Computed values

With r²SCAN+rVV10, we obtain for the band of the rock of CH3 bonded to C (mixed with the skeletal bend at N bonded to two C and Hf; skeletal bend at Hf bonded to Ge and three N; the 4th highest in wavenumber of 4 such; 2 modes per cell) at the reacting site after the step Ge-H* + Hf(NEtMe)4 → Ge-Hf(NEtMe)3* + HNEtMe on H-terminated Ge(100)-(2×1) (one H per dimer atom) (1.3 nm² cell) (remark: not checked against measurements; this method's intensities are noisy on Si and Ge, and weak ones by twofold or more; the product may have lower forms) an IR intensity per cell with the field normal to the surface of 1.2 km/mol.
With rev-vdW-DF2, we obtain for the band of the Ge-H stretch of GeH bonded to B, Ge and two Si (one mode per cell) at the reacting site after the step BH3(g) + H* → BH2* + H2(g) (at a surface Ge atom next to Ge) on H:Si(001)-2×1 (2.4 nm² cell) (remark: not checked against measurements; the product may have lower forms) an IR intensity per cell with the field normal to the surface of 13 km/mol.
With PBEsol, we obtain for the band of the bend of NH bonded to two Si (mixed with the umbrella of CH3 bonded to Si; one mode per cell) at the reacting site after the step N-H* + SiMe3(NMe2) → N-SiMe2(NMe2)* + CH4 on β-Si3N4(0001) with 6.0 NH2 and 6.0 NH per nm² (1.5 nm² cell) (remark: not checked against measurements; the product may have lower forms; rough, from few k-points) an integrated IR absorption intensity per cell, summed over both in-plane polarisations of 52 km/mol.
Calculations on the band of the C-H stretch of CH bonded to two C and Hf (5 modes per cell) at the reacting site after the step O-Hf(C5H5)(NMe2)2* → O-HfH(C5H5)(NMe2)* + MeN=CH2 (earlier: HfCp(NMe2)3 binds at O-H and loses NMe2 as HNMe2) on α-cristobalite SiO2(101) with 4.9 single silanols per nm² (1.6 nm² cell) with PBEsol (remark: not checked against measurements; the product may have lower forms) yield an IR intensity per cell with the field normal to the surface of 4.3 km/mol.
With PBEsol, we obtain for the band of the antisymmetric deformation of CH3 bonded to N (the lower in wavenumber of 2 such; 2 modes per cell) at the reacting site after the step SiMe3(NMe2) → SiMe3* + NMe2* on bare (-111) surface of monoclinic HfO2 (1.3 nm² cell) (remark: not checked against measurements; the product may have lower forms) an IR intensity per cell with the field normal to the surface of 4.1 km/mol.
With r²SCAN+rVV10, we obtain for the band of the antisymmetric W-O stretch of O bonded to three W (the lower in wavenumber of 2 such; 8 modes per cell) on W(110), with half a layer of O in threefold hollows (2×1) (1.1 nm² cell) (remark: not checked against measurements) an IR intensity per cell with the field normal to the surface of 1.9 km/mol.
With r²SCAN+rVV10, we obtain for the band of the Ge-H stretch of GeH bonded to Ge and two Si (one mode per cell) at the reacting site before the step Si-H* + MoO2Cl2 → Si-MoO2Cl* + HCl on H-passivated Si0.5Ge0.5(100)-2×1 surface with one H atom per dimer atom (1.2 nm² cell) (remark: not checked against measurements; this method's intensities are noisy on Si and Ge, and weak ones by twofold or more; one random arrangement of the alloy) an IR intensity per cell with the field normal to the surface of 18 km/mol.
Calculations on the band of the antisymmetric deformation of SiH3 bonded to C (the lower in wavenumber of 2 such; one mode per cell) at the reacting site after the step SiH4(g) → SiH3* + H* (at two bonded surface atoms (bare Si and bare C)) on otherwise H-covered 4H-SiC(11-20) (1.1 nm² cell) with r²SCAN+rVV10 (remark: not checked against measurements; the product may have lower forms) yield an IR intensity per cell with the field normal to the surface of 12 km/mol.
With r²SCAN+rVV10, we obtain for the band of the symmetric N-C stretch of CH3 bonded to N (mixed with the rock of CH3 bonded to N; one mode per cell) at the reacting site after the step SiMe3(NMe2) → SiMe3* + NMe2* on bare AlN(10-10) (0.9 nm² cell) (remark: not checked against measurements; the product may have lower forms) an IR intensity per cell with the field normal to the surface of 15 km/mol.
With r²SCAN+rVV10, we obtain for the band of the O-H stretch of OH bonded to three In (one mode per cell) at the reacting site after the step O-H* + MoO2Cl2 → O-MoO2Cl* + HCl on (111)-oriented bixbyite In2O3 with a hydroxylated surface (bridging OH: 3.4 nm⁻²) (1.8 nm² cell) (remark: not checked against measurements; the product may have lower forms) an IR intensity per cell with the field normal to the surface of 19 km/mol.
With PBEsol, we obtain for the band of the torsion of OH bonded to Ga (the 4th highest in wavenumber of 4 such; one mode per cell) on GaN(0001) covered by 3/4 ML OH + 1/4 ML H2O at Ga atop sites (1.0 nm² cell) (remark: not checked against measurements; the slab has an unscreened polarization field) an IR intensity per cell with the field normal to the surface of 2.0 km/mol.
With rev-vdW-DF2, we obtain for the band of the Ru-O stretch of O bonded to Mo and Ru (one mode per cell) at the reacting site after the step MoOCl4 → MoOCl3* + Cl* on bare Ru(0001) surface (1.0 nm² cell) (remark: not checked against measurements; the product may have lower forms) an IR intensity per cell with the field normal to the surface of 1.3 km/mol.
Calculations on the band of the bend of OH bonded to two Al (the 3rd highest in wavenumber of 3 such; one mode per cell) at the reacting site after the step O-H* + Hf(OMe)4 → O-Hf(OMe)3* + MeOH on hydroxylated α-Al2O3(0001) surface with 15.3 bridging OH groups per nm² (1.4 nm² cell) with rev-vdW-DF2 (remark: not checked against measurements; the product may have lower forms) yield an IR intensity per cell with the field normal to the surface of 53 km/mol.
Calculations on the band of the bend of OH bonded to Ga (6 modes per cell) on GaAs(110) fully covered with Ga–OH and As–H groups (one adsorbate per top-layer Ga or As) (1.4 nm² cell) with PBEsol (remark: not checked against measurements) yield an IR intensity per cell with the field normal to the surface of 120 km/mol.